Calculated properties

We ran PBEsol on CrB-type HfAl [Cmcm] and found that its spin polarisation of the current, negative for the minority spin is 0.0 % and its difference between the highest and the lowest plasma frequency is 2.95 eV.
When rhombohedral NaNiCu₃As₂ [R3m] is calculated with r2SCAN, the spin polarisation of the current, negative for the minority spin is 0.0 %, the lowest plasma frequency of any direction is 1.50 eV, the highest plasma frequency of any direction is 4.79 eV, the resistivity times mean free path is 15.6 10⁻¹⁶ Ω m², the resistivity times mean free path, along the best axis is 11.1 10⁻¹⁶ Ω m² and the resistivity times mean free path, along the worst axis is 81.7 10⁻¹⁶ Ω m².
When Bi4Ni3Se3 [R-3m] is calculated with r2SCAN, the spin polarisation of the current, negative for the minority spin is 0.0 %, the lowest plasma frequency of any direction is 2.22 eV, the highest plasma frequency of any direction is 2.70 eV, the resistivity times mean free path is 36.4 10⁻¹⁶ Ω m², the resistivity times mean free path, along the best axis is 30.9 10⁻¹⁶ Ω m² and the resistivity times mean free path, along the worst axis is 56.2 10⁻¹⁶ Ω m².
We ran r2SCAN on hexagonal ScCuGe [P6̄2m] and found that its spin polarisation of the current, negative for the minority spin is 0.0 %, its lowest plasma frequency of any direction is 1.47 eV, its highest plasma frequency of any direction is 2.42 eV, its resistivity times mean free path is 56.0 10⁻¹⁶ Ω m², its resistivity times mean free path, along the best axis is 34.5 10⁻¹⁶ Ω m² and its resistivity times mean free path, along the worst axis is 81.2 10⁻¹⁶ Ω m².
We ran r2SCAN+rVV10 on tetragonal Lu₄TcTe₂ [I4/mcm] and found that its spin polarisation of the current, negative for the minority spin is 0.0 %, its root-mean-square Fermi velocity is 3.43 10⁵ m/s, its lowest plasma frequency of any direction is 0.91 eV, its resistivity times mean free path is 45.5 10⁻¹⁶ Ω m², its resistivity times mean free path, along the best axis is 18.1 10⁻¹⁶ Ω m² and its resistivity times mean free path, along the worst axis is 186.7 10⁻¹⁶ Ω m².
We ran r2SCAN on orthorhombic Y₂Pt [Pnma] and found that its spin polarisation of the current, negative for the minority spin is 0.0 %, its lowest plasma frequency of any direction is 1.76 eV, its highest plasma frequency of any direction is 3.00 eV, its resistivity times mean free path is 21.8 10⁻¹⁶ Ω m², its resistivity times mean free path, along the best axis is 14.8 10⁻¹⁶ Ω m² and its resistivity times mean free path, along the worst axis is 37.8 10⁻¹⁶ Ω m².
When rhombohedral Li₃Al₂ [R3̄m] is calculated with r2SCAN+rVV10, the spin polarisation of the current, negative for the minority spin is 0.0 %, the root-mean-square Fermi velocity is 9.78 10⁵ m/s, the lowest plasma frequency of any direction is 5.14 eV, the resistivity times mean free path is 16.9 10⁻¹⁶ Ω m², the resistivity times mean free path, along the best axis is 16.1 10⁻¹⁶ Ω m² and the resistivity times mean free path, along the worst axis is 18.9 10⁻¹⁶ Ω m².
When orthorhombic Nb₈Pd [Fmmm] is calculated with r2SCAN+rVV10, the spin polarisation of the current, negative for the minority spin is 0.0 %, the root-mean-square Fermi velocity is 4.95 10⁵ m/s, the lowest plasma frequency of any direction is 4.00 eV, the resistivity times mean free path is 6.9 10⁻¹⁶ Ω m², the resistivity times mean free path, along the best axis is 4.4 10⁻¹⁶ Ω m² and the resistivity times mean free path, along the worst axis is 14.8 10⁻¹⁶ Ω m².
We ran r2SCAN on orthorhombic Ti₃Sn and found that its spin polarisation of the current, negative for the minority spin is 0.0 %, its lowest plasma frequency of any direction is 1.31 eV, its highest plasma frequency of any direction is 2.33 eV, its resistivity times mean free path is 29.4 10⁻¹⁶ Ω m², its resistivity times mean free path, along the best axis is 19.1 10⁻¹⁶ Ω m² and its resistivity times mean free path, along the worst axis is 51.2 10⁻¹⁶ Ω m².
We ran r2SCAN+rVV10 on CaTl5PbH [P4/nmm] and found that its spin polarisation of the current, negative for the minority spin is 0.0 %, its root-mean-square Fermi velocity is 9.34 10⁵ m/s, its lowest plasma frequency of any direction is 0.63 eV, its resistivity times mean free path is 21.3 10⁻¹⁶ Ω m², its resistivity times mean free path, along the best axis is 14.3 10⁻¹⁶ Ω m² and its resistivity times mean free path, along the worst axis is 825.5 10⁻¹⁶ Ω m².
When orthorhombic NbFe₂B₄ [Immm] is calculated with r2SCAN, the spin polarisation of the current, negative for the minority spin is 0.0 %, the lowest plasma frequency of any direction is 2.96 eV, the highest plasma frequency of any direction is 3.44 eV, the resistivity times mean free path is 17.0 10⁻¹⁶ Ω m², the resistivity times mean free path, along the best axis is 14.1 10⁻¹⁶ Ω m² and the resistivity times mean free path, along the worst axis is 19.3 10⁻¹⁶ Ω m².
When hexagonal La₂Os₂I [P6₃/mmc] is calculated with r2SCAN+rVV10, the spin polarisation of the current, negative for the minority spin is 0.0 %, the root-mean-square Fermi velocity is 1.91 10⁵ m/s, the lowest plasma frequency of any direction is 1.36 eV, the resistivity times mean free path is 23.9 10⁻¹⁶ Ω m², the resistivity times mean free path, along the best axis is 19.3 10⁻¹⁶ Ω m² and the resistivity times mean free path, along the worst axis is 45.7 10⁻¹⁶ Ω m².
When orthorhombic ordered CaGe₀.₅Si₀.₅ [Amm2] is calculated with r2SCAN, the spin polarisation of the current, negative for the minority spin is 0.0 % and the ratio of the highest to the middle plasma frequency is 1.2.
When orthorhombic ScReB₂ [Pnma] is calculated with PBE, the spin polarisation of the current, negative for the minority spin is 0.0 %.
When tetragonal NbNi₂Si₂ [I4/mmm] is calculated with PBE, the spin polarisation of the current, negative for the minority spin is 0.0 %.
We ran r2SCAN on orthorhombic Ni₃B [Pnma] and found that its spin polarisation of the current, negative for the minority spin is 0.0 %, its lowest plasma frequency of any direction is 2.73 eV, its highest plasma frequency of any direction is 3.82 eV, its resistivity times mean free path is 10.9 10⁻¹⁶ Ω m², its resistivity times mean free path, along the best axis is 8.8 10⁻¹⁶ Ω m² and its resistivity times mean free path, along the worst axis is 17.1 10⁻¹⁶ Ω m².
We ran r2SCAN on tetragonal Fe₂IrPt [I4/mmm] and found that its spin polarisation of the current, negative for the minority spin is 0.0 %, its lowest plasma frequency of any direction is 3.70 eV, its highest plasma frequency of any direction is 6.28 eV, its resistivity times mean free path is 11.1 10⁻¹⁶ Ω m², its resistivity times mean free path, along the best axis is 6.4 10⁻¹⁶ Ω m² and its resistivity times mean free path, along the worst axis is 17.7 10⁻¹⁶ Ω m².
When tetragonal Ti₃NiN [I4/mcm] is calculated with r2SCAN+rVV10, the spin polarisation of the current, negative for the minority spin is -7 %, the root-mean-square Fermi velocity is 1.90 10⁵ m/s, the lowest plasma frequency of any direction is 2.08 eV, the resistivity times mean free path is 16.8 10⁻¹⁶ Ω m², the resistivity times mean free path, along the best axis is 11.5 10⁻¹⁶ Ω m² and the resistivity times mean free path, along the worst axis is 21.7 10⁻¹⁶ Ω m².
When orthorhombic MnNiCuGe₂ [Pmma] is calculated with r2SCAN, the spin polarisation of the current, negative for the minority spin is 34 %, the lowest plasma frequency of any direction is 3.96 eV, the highest plasma frequency of any direction is 5.19 eV, the resistivity times mean free path is 13.3 10⁻¹⁶ Ω m², the resistivity times mean free path, along the best axis is 11.5 10⁻¹⁶ Ω m² and the resistivity times mean free path, along the worst axis is 18.2 10⁻¹⁶ Ω m².
We ran r2SCAN+rVV10 on orthorhombic Sr₇Tl₆Br₂ [Cmmm] and found that its spin polarisation of the current, negative for the minority spin is 0.0 %, its root-mean-square Fermi velocity is 8.27 10⁵ m/s, its lowest plasma frequency of any direction is 0.29 eV, its resistivity times mean free path is 25.4 10⁻¹⁶ Ω m², its resistivity times mean free path, along the best axis is 16.9 10⁻¹⁶ Ω m² and its highest plasma frequency of any direction is 5.00 eV.
We ran r2SCAN+rVV10 on trigonal BiNb₆S₈ [P3̄] and found that its spin polarisation of the current, negative for the minority spin is 0.0 %, its root-mean-square Fermi velocity is 3.44 10⁵ m/s, its lowest plasma frequency of any direction is 1.45 eV, its resistivity times mean free path is 35.5 10⁻¹⁶ Ω m², its resistivity times mean free path, along the best axis is 17.8 10⁻¹⁶ Ω m² and its resistivity times mean free path, along the worst axis is 70.7 10⁻¹⁶ Ω m².
When NbPt2 [Immm] is calculated with r2SCAN, the spin polarisation of the current, negative for the minority spin is 0.0 %, the lowest plasma frequency of any direction is 3.78 eV, the highest plasma frequency of any direction is 8.42 eV, the resistivity times mean free path is 8.7 10⁻¹⁶ Ω m², the resistivity times mean free path, along the best axis is 5.0 10⁻¹⁶ Ω m² and the resistivity times mean free path, along the worst axis is 23.8 10⁻¹⁶ Ω m².
When CoNi4Ga6 [P4/mmm] is calculated with r2SCAN, the spin polarisation of the current, negative for the minority spin is 0.0 %, the lowest plasma frequency of any direction is 5.12 eV, the highest plasma frequency of any direction is 5.59 eV, the resistivity times mean free path is 9.1 10⁻¹⁶ Ω m², the product of resistivity and mean free path along the best axis is 8.5 10⁻¹⁶ Ω m² and the resistivity times mean free path, along the worst axis is 10.6 10⁻¹⁶ Ω m².
We ran r2SCAN on LiYIn2 [Fm-3m] and found that its spin polarisation of the current, negative for the minority spin is 0.0 %.
When tetragonal Ba₂TaS₄ [I4/mmm] is calculated with r2SCAN+rVV10, the spin polarisation of the current, negative for the minority spin is 0.0 %.
When trigonal Na₆SnSb [P3̄m1] is calculated with r2SCAN, the spin polarisation of the current, negative for the minority spin is 0.0 %, the lowest plasma frequency of any direction is 0.39 eV, the highest plasma frequency of any direction is 2.48 eV, the resistivity times mean free path is 46.4 10⁻¹⁶ Ω m², the resistivity times mean free path, along the best axis is 32.0 10⁻¹⁶ Ω m² and the resistivity times mean free path, along the worst axis is 474.2 10⁻¹⁶ Ω m².
We ran r2SCAN+rVV10 on orthorhombic K₂PdH₃ [Immm] and found that its spin polarisation of the current, negative for the minority spin is 0.0 %, its root-mean-square Fermi velocity is 7.33 10⁵ m/s, its lowest plasma frequency of any direction is 1.02 eV, its resistivity times mean free path is 34.0 10⁻¹⁶ Ω m², its resistivity times mean free path, along the best axis is 15.0 10⁻¹⁶ Ω m² and its resistivity times mean free path, along the worst axis is 223.2 10⁻¹⁶ Ω m².
When antiperovskite Ti₃InN is calculated with PBEsol, the spin polarisation of the current, negative for the minority spin is 0.0 %.
We ran r2SCAN+rVV10 on hexagonal Na₃Hg [P6₃/mmc] and found that its spin polarisation of the current, negative for the minority spin is 0.0 %, its root-mean-square Fermi velocity is 7.47 10⁵ m/s, its lowest plasma frequency of any direction is 4.38 eV, its resistivity times mean free path is 19.3 10⁻¹⁶ Ω m², its resistivity times mean free path, along the best axis is 18.3 10⁻¹⁶ Ω m² and its resistivity times mean free path, along the worst axis is 19.8 10⁻¹⁶ Ω m².
When hexagonal Y₅Pt₃ [P6₃/mcm] is calculated with r2SCAN, the spin polarisation of the current, negative for the minority spin is 0.0 %, the lowest plasma frequency of any direction is 2.04 eV, the highest plasma frequency of any direction is 3.15 eV, the resistivity times mean free path is 20.9 10⁻¹⁶ Ω m², the resistivity times mean free path, along the best axis is 13.1 10⁻¹⁶ Ω m² and the resistivity times mean free path, along the worst axis is 29.6 10⁻¹⁶ Ω m².
When tetragonal Nb₅Sb₄ [I4/m] is calculated with r2SCAN, the spin polarisation of the current, negative for the minority spin is 0.0 %, the lowest plasma frequency of any direction is 2.53 eV, the highest plasma frequency of any direction is 2.98 eV, the resistivity times mean free path is 25.5 10⁻¹⁶ Ω m², the resistivity times mean free path, along the best axis is 20.1 10⁻¹⁶ Ω m² and the resistivity times mean free path, along the worst axis is 29.4 10⁻¹⁶ Ω m².
When Ru2VSi [Fm-3m] is calculated with r2SCAN, the spin polarisation of the current, negative for the minority spin is 0.0 %, the lowest plasma frequency of any direction is 2.18 eV, the highest plasma frequency of any direction is 2.18 eV, the resistivity times mean free path is 23.5 10⁻¹⁶ Ω m², the resistivity times mean free path, along the best axis is 23.5 10⁻¹⁶ Ω m² and the resistivity times mean free path, along the worst axis is 23.5 10⁻¹⁶ Ω m².